Simulation summary

Calculations on a Ga atom (bonded to 4 O; 3.98 Å from the defect) at an O vacancy with one H 2.1 Å away (charge +1; as H on metal; the missing O was bonded to 3 Ga; the metals nearest to the vacant site are Ga at 1.9 Å, Ga at 2.2 Å, Ga at 2.4 Å, Zn at 2.6 Å and Zn at 2.7 Å) in a-Ga-Zn-O (cation ratio Ga:Zn = 1:2) with r2SCAN (remark: such values missed their lab check; a learned potential made the glass) yield a ⁷¹Ga quadrupolar coupling constant C_Q of 23.0 MHz and an EFG tensor asymmetry of 0.34.

Calculations on Sn-substituted Pbca ZrO<sub>2</sub> (antipolar orthorhombic), Sn/(all cations) = 6.25% (clamped to the polar phase's (111) plane at -2% biaxial strain, in its own lowest orientation, one quasi-random Zr30Sn2O64 cell) with LDA (remark: not checked against measurements) yield a shortest pseudocubic lattice parameter of 4.957 Å, a middle pseudocubic lattice parameter of 4.997 Å and a longest pseudocubic lattice parameter of 5.172 Å.

Calculations on the reaction As-As + HF → As-F + H-As of one molecule with one As-As bond in amorphous As2Se3 (at one 2.52 Å bond picked as typical, with the attacked As bonded to 2 Se and 1 As, and the leaving As to 2 Se and 1 As at angles of 93° and 106° to the bond) with r2SCAN+rVV10 (remark: this method missed its lab check on reaction energies; a learned potential made the glass) yield a reaction energy relative to the gas-phase molecule and the pristine glass (negative = exothermic) of 0.56 eV.

Calculations on Co<sub>i</sub> migration in IrO<sub>2</sub> (P4<sub>2</sub>/mnm) with PBEsol on r2SCAN geometries (remark: not checked against measurements) yield an energy barrier for migration parallel to [001] of 0.42 eV, an activation energy for migration in three dimensions of 2.47 eV and a highest saddle-point energy along the Co diffusion path relative to bulk Co of 3.18 eV.

Calculations on the reaction Mo(CH2CHCH2)Cp(CO)2* → Mo(CH2CHCH2)Cp(CO)* + CO* on Mo(111) with harmonic transition-state theory on rev-vdW-DF2 (remark: this method missed its lab check on barriers; an adsorbate's ring lies on the surface, and has nearly left its metal) yield a log10 of the reverse rate constant in s⁻¹ at 300 °C, per site at unit coverages of 4.2.

Calculations on a Ga atom (with a share of the trapped electrons; neighbours O at 1.92, 1.92 and 1.99 Å; nearest metal Zn at 2.44 Å; 1.73 Å from the defect) at an O vacancy holding one H (charge -1; as H on metal; the missing O was bonded to 2 In and 1 Ga; nearest metals Zn at 1.6 Å, Ga at 1.7 Å, In at 2.3 Å, In at 2.5 Å and In at 3.7 Å) in amorphous phase of In-Ga-Zn-O with 1:2:1 cation stoichiometry with r2SCAN (remark: not checked against measurements; a learned potential made the glass; metals trap two of the electrons, and in HSE06 such forms are almost never as stable as charge +1; without the cell's charged background, about 0.2 eV higher per unit of positive charge; with the core hole its sign may differ) yield an initial-state ΔBE(Ga 1s) vs. the Ga mean in the defect-free film of -0.22 eV and an initial-state contribution to the Ga 1s binding energy shift, referenced to the same atom with no defect present of -0.12 eV.

With r2SCAN+rVV10, we obtain for a freestanding (001)-oriented ZrO<sub>2</sub> thin film 5 cation layers thick, cut from the ferroelectric orthorhombic Pca2_1 phase (polar axis c, bare, faces named by its polarization as cut) (remark: not checked against measurements; the film left that phase as it relaxed, and what it became depends on the search) a surface excess stress per side of the slab, parallel to the 5.06 Å cell axis (negative if compressive) of 0.79 N/m, a surface excess stress per side of the slab, at right angles to the 5.06 Å cell axis (negative if compressive) of 5.48 N/m and an absolute excess shear stress per surface along the 5.06 Å lattice vector of 0.60 N/m.

As measured, ZnS (phase not stated) has a defect level above the valence band of 1.74 eV (for Cr, donor (0/+), substitutional on cation site), a defect level above the valence band of 1 eV (for Cr, donor (0/+), substitutional on cation site) and a defect level above the valence band of 2.78 eV (for Cr, single acceptor (0/-), optical value). With HSE06, we obtain for Cr on Zn's site in zinc-blende ZnS (F-43m) (remark: less sure for a partly filled d or f shell; the host's gap may be too narrow; this method missed its lab check) an ε(+/0) − E<sub>v</sub> of 0.89 eV, an E<sub>c</sub> − ε(+/0) of 2.49 eV, an ε(0/-) − E<sub>v</sub> of 2.68 eV and an E<sub>c</sub> − ε(0/-) of 0.70 eV.

With HSE06 (relaxed in HSE06), we obtain for an interstitially incorporated O<sub>2</sub> molecule in amorphous indium-zinc oxide (In:Zn molar ratio of 1:5) (remark: a learned potential made the glass; not checked against measurements, and a related check on crystals missed) a (0/-2) transition level SD over void-adjacent sites of 0.25 eV and a (0/-1) transition level SD over void-adjacent sites of 0.28 eV.

Calculations on an added boron atom in amorphous Al<sub>60</sub>Ti<sub>40</sub> (mean over cells, without zero-point energy) with PBEsol on rescaled r2SCAN geometries (remark: not checked against measurements; a learned potential made the glass) yield a permeation activation energy per atom, from α-rhombohedral B of 1.15 eV.

With r2SCAN+rVV10//rev-vdW-DF2, we obtain for the reaction Al(C<sub>2</sub>H<sub>5</sub>)<sub>3</sub>Cl* + Cu* → Al(C<sub>2</sub>H<sub>5</sub>)<sub>2</sub>Cl* + Cu(C<sub>2</sub>H<sub>5</sub>)* on Al/Cu-terminated θ-CuAl<sub>2</sub>(101) (remark: the same calculation in rev-vdW-DF2 missed its lab check; only an estimate, as no saddle converged) an E<sub>TS</sub> − E<sub>IS</sub>, with the reactants adsorbed separately as the initial state of 0.20 eV.

With HSE06 (relaxed in HSE06), we obtain for one F atom replacing one O atom in amorphous In-Ga-Zn oxide (In:Ga:Zn atomic ratio 3:1:1) (at an O site originally bonded to Ga at 2.00 Å, In at 2.19 Å, In at 2.32 Å, In at 2.34 Å) (remark: a learned potential made the glass; not checked against measurements; one site in one model) a Fermi level, counted upwards from the conduction band minimum, at which the ion takes two electrons and parts into a neutral O vacancy and a distant ion (charge +1) of 1.36 eV.

With ωB97X-D3(BJ), we obtain for gaseous Fe(OAc)3 (name: tris(acetato)iron) a zero-point energy E<sub>ZP</sub> of 4.217 eV.

With LAK + defect scattering theory, we obtain for interstitial N next to a vacancy of Si in TiSi2 (Cmcm) (vacancy on the 4c Si site whose nearest neighbor is Si at 2.51 Å, in a hole beside the vacant site) (remark: not checked against measurements) a Tr(Δρ<sub>0</sub>)/(3c) (c → 0) of 75.5 μΩ cm per at.%.

Calculations on a Ga atom (neighbours O at 1.80, 1.88 and 2.01 Å; H at 1.57 Å; nearest metal In at 3.18 Å; 1.57 Å from the defect) at an O vacancy holding one H (charge -1; as H on metal; the missing O was bonded to 1 In, 1 Ga and 2 Zn; nearest metals Ga at 1.8 Å, Zn at 2.1 Å, In at 2.4 Å, Zn at 2.7 Å and Ga at 3.2 Å) in amorphous phase of In-Ga-Zn-O with 3:2:1 cation stoichiometry with r2SCAN (remark: not checked against measurements; a learned potential made the glass; it may ionize in a larger cell; metals trap two of the electrons, and in HSE06 such forms are almost never as stable as charge +1; without the cell's charged background, about 0.2 eV higher per unit of positive charge; with the core hole its sign may differ) yield an initial-state ΔBE(Ga 1s) vs. the Ga mean in the defect-free film of 0.52 eV and an initial-state contribution to the Ga 1s binding energy shift, referenced to the same atom with no defect present of 0.18 eV.

Calculations on the H<sub>i</sub>-Nb<sub>Hf</sub> associate in monoclinic HfO<sub>2</sub> (net spin 0 μB at charge +2 and 1 μB at charge +1, in a metastable form at charge +1) with DD-r2SCAN (remark: the pair isn't bound at some charges; such values missed their lab check) yield a vertical optical emission energy, conduction band to defect, charge +2 before capture of 1.68 eV and an optical ionization energy (vertical) for electron detrapping from charge +1 of 3.61 eV.

With r2SCAN+rVV10, we obtain for a free-standing (100) film of 8 cation layers cut from anatase (I41/amd) TiO2 (2×1 cell, with 2 × (O replaced by 2 Cl) on each face per 72 Å² cell) (remark: not checked against measurements; the k-mesh can miss a band edge) an electron affinity from the bulk CBM, averaged over both surfaces of 6.25 eV.

Calculations on the etch step *AlF2 + *O + HF(g) + H2O(g) → *AlF2-F + *O-H + H2O(g), where F is shared with Al (HF splitting its H-F bond over AlF2 and O, with H2O as the proton's relay) on amorphous Al2O3 with 7.2 F per nm² (at a site with one Al that starts bonded to F at 1.65, F at 1.72, O at 1.79 and O at 1.82 Å, 1.11 nm² cell) with rev-vdW-DF2//r2SCAN+rVV10 (remark: not checked against measurements; a better way to the gas may need less; a higher saddle may lie on the way; one patch of a glass that a learned potential made; one site of one small amorphous model; other bonds change too; the barrier may be largely the molecule's release from another site; the molecule first splits at other atoms; the saddle covers only a later part of the step; the surface is metastable, as it has a lower form) yield an overall reaction barrier, taken as the greatest climb from any state to a later one on the energy profile including desorption of 1.51 eV.

With ωB97X-D3(BJ), we obtain for the transition state of the gas-phase protolysis Pt(MeCp)(CH3)Cl2 + HCl → Pt(MeCp)Cl3 + CH4 (singlet path, step 1 of 2) an unsigned imaginary frequency ν<sub>i</sub> of 310 1/cm, a platinum–hydrogen interatomic distance for the additional bond joining the reactants of 1.99 Å, a Mayer bond order (MBO) of the additional Pt–H bond linking the reactants of 0.15 and a Hirshfeld charge of the first reactant fragment of 0.51 e.

Calculations on the band of the O-H stretch of weakly hydrogen-bonded OH bonded to Si (the higher in wavenumber of 2 such; one mode per cell) at the reacting site before the step O-HfI3* + H → O-HfI2* + HI (earlier: HfI4 binds at O-H and loses I as HI) on OH-terminated α-cristobalite SiO<sub>2</sub>(101) with 4.9 single Si-OH groups per nm² (1.6 nm² cell) with PBEsol yield an average length of the bonds undergoing the stretching vibration of 0.983 Å.

With optB88-vdW//rev-vdW-DF2, we obtain for the dissociation of adsorbed N<sub>2</sub>H<sub>4</sub> into adsorbed NH<sub>2</sub>NH and H on CH<sub>2</sub>CHCH<sub>2</sub>-precovered Ru(0001) (2.9 CH<sub>2</sub>CHCH<sub>2</sub> per nm²) (1.02 nm² cell) (remark: the same calculation in rev-vdW-DF2 missed its lab check on clean surfaces' barriers; any barrier to entering the layer is left out) a transition-state level on the energy profile, with the gas-phase reactant as zero of -0.33 eV.

With HSE06 on r2SCAN geometries, we obtain for a Ga atom (bonded to 4 O; 3.26 Å from the defect) at interstitial H (charge -1; as a hydroxyl; nearest metals Ga at 2.4 Å, Ga at 2.4 Å, Zn at 2.6 Å, Ga at 3.2 Å and Ga at 3.3 Å) in a-InGaZnO<sub>4</sub> cooled at a rate of 3 × 10¹² K/s (remark: such values missed their lab check; a learned potential made the glass; it may ionize in a larger cell; metals trap two of the electrons, and in HSE06 such forms are almost never as stable as charge +1) a ⁷¹Ga quadrupolar coupling constant C_Q of -25.2 MHz.

With LAK on r2SCAN geometries, we obtain for an O atom (bonded to 2 Ga and 1 Zn at 1.81 to 1.96 Å) in amorphous phase of In-Ga-Zn-O with 1:4:1 cation stoichiometry (defect-free, quenched sample 3) (remark: such values missed their lab check; a learned potential made the glass) a NQCC C_Q for ¹⁷O of 4.56 MHz.

With rev-vdW-DF2//r2SCAN+rVV10, we obtain for the reaction Ga* + 3 F* + 2 NMe3(g) → Ga vacancy + GaF3(NMe3)2(g) at a top Ga atom (originally bonded to 5 F) on fivefold-coordinated site on GaF<sub>3</sub>(01-12) (2.01 nm² cell) (remark: not checked against measurements) a ΔE<sub>rxn</sub> per atom removed (overall reaction) of 0.97 eV.